crystal, space group, case, functional, remark, density of states within about 0.2 eV of the Fermi level [states/eV per atom]
Mo2C, Pnnm, "(010) surface, 7.8 Å film", HISS+SOC, -, 0.584
AuSnBi, F-43m, -, DFT-HSE06, doubtful, 0.338